Ti2MoZn [Fm-3m]
functional: DFT-r2SCAN
absorption of a small sphere in water (400 to 700 nm): 11 μm²/μm³
absorption of a small sphere in water (700 to 1350 nm): 2.8 μm²/μm³